{"compound": "Sc₃Cu₃SiGe₂", "space_group": "No. 189", "method": "PET-OMAD-S (machine-learned potential)", "bulk modulus [GPa]": 108}
{"compound": "Hf5Ti3C8", "space_group": "P1", "method": "PBEsol", "density of states within about 0.4 eV of the Fermi level [states/eV per atom]": 0.162}
{"compound": "CoNi₇Si₂Ge₂", "space_group": "No. 6", "method": "HSE06", "density of states within about 0.4 eV of the Fermi level [states/eV per atom]": 0.228}
{"compound": "MgSe", "space_group": "Pmmn", "system": "S substituting for Se (site 2 of 2), 2.78% S", "method": "r2SCAN0", "calculated widest gap near the Fermi level [eV]": 4.612, "calculated gap between filled and empty levels [eV]": 4.612, "experimental value": "undoped MgSe (zinc blende, F-43m): band gap = 4.05 eV (300 K)"}
{"compound": "Mg₂Pt₃Ga₂", "space_group": "No. 166", "system": "substitutional Al on the Ga site (AlGa), substitution level 1/14", "method": "r2SCAN", "substitution energy [eV]": -0.72}
{"compound": "Ti2TaNbC3", "space_group": "R3m", "system": "(11-20) surface, 6.2 Å film", "method": "HSE06", "calculated band gap [eV]": 0.00}
{"compound": "Ta₂PdS₆", "space_group": "No. 12", "system": "substitutional Ir on the Ta site (IrTa), substitution level 1/6", "method": "rVV10", "substitution energy [eV]": 3.58}
{"compound": "TaNb", "space_group": "Fd-3m", "system": "Ti substituting for Nb, 1 in 16", "method": "r2SCAN", "substitution energy [eV]": 0.12}
{"compound": "PbCdSnS₃ (11-20)", "space_group": "No. 156", "system": "8.1 Å thick film", "method": "PBEsol", "surface energy [J/m²]": 0.31}
{"compound": "Ta3Al2C", "space_group": "P4132", "method": "PBEsol", "formation energy [eV per atom]": -0.49}
{"compound": "Ta2Mo5", "space_group": "I4/mmm", "system": "(001) surface, 11.1 Å film", "method": "r2SCAN", "mean distance to the nearest neighbour [Å]": 2.712, "distance between the film's outermost nuclei [Å]": 9.360, "shortest distance between two atoms [Å]": 2.692}
{"compound": "Ba₆Sn₃AlIn₂", "space_group": "No. 8", "method": "PBEsol", "formation energy [eV per atom]": -0.44}
{"compound": "ordered Sr₀.₈Ca₀.₂O (110)", "space_group": "No. 87", "system": "16.9 Å thick film", "method": "HISS", "calculated smallest direct gap [eV]": 3.894}
{"compound": "Hf₂Zr₃TiIn₂", "space_group": "No. 69", "method": "vdW-DF-cx", "remark": "doubtful: it includes the strain energy of another functional's geometry", "formation energy [eV per atom]": -0.19}
{"compound": "CoPSe", "space_group": "Pca21", "system": "Si substituting for P, 1 in 8", "method": "HSE06", "remark": "doubtful: it includes the strain energy of another functional's geometry", "substitution energy [eV]": 1.66}
{"compound": "TcF₂Cl₂", "space_group": "No. 65", "system": "neutral Cl-on-Tc antisite defect (ClTc), vs. pure elements, 30 atoms/cell", "method": "optB88-vdW", "remark": "doubtful: it includes the strain energy of another functional's geometry", "formation energy [eV]": 4.89}